Calculated properties

1. the reaction Ru(acac)2(CO)2(g) + 6 HCOOH(g) → Ru(s) + 18 CO(g) + 13 H2(g), acac: acetylacetonate: ωB97M(2) with measured sublimation enthalpies (remark: the same calculation in ωB97M-V missed its lab check) reaction enthalpy at 298 K 14.88 eV
2. reaction Rh(CH2CHCH2)(CO)2(g) + 2 H2O(g) → Rh(s) + 2 CO2(g) + 3/2 C2H2(g) + 3 H2(g): ωB97M(2) with measured sublimation enthalpies (remark: the same calculation in ωB97M-V missed its lab check) reaction enthalpy at 298 K 2.75 eV
3. reaction 1/6 AlH3(N(CH3)3)(g) + IrCl(CO)3(g) → Ir(s) + 1/6 AlCl3(g) + 1/6 N(CH3)3(g) + 3 CO(g) + 1/2 HCl(g): ωB97M(2) with measured sublimation enthalpies (remark: the same calculation in ωB97M-V missed its lab check) reaction enthalpy at 298 K 1.31 eV
4. Mo(CO)6(g) + 3 O2(g) → Mo(s) + 6 CO2(g): CCSD(T) with measured sublimation enthalpies reaction enthalpy at 298 K -14.86 eV